Compound & Space group & Functional & Remark & Mixing enthalpy with respect to Amm2 Lu4S3O4 and Amm2 Sc4S3O4 [meV per atom] \\
\hline
Lu2Sc2S3O4 & Amm2 & B1WC & doubtful: it includes the strain energy of another functional's geometry & -2.472 \\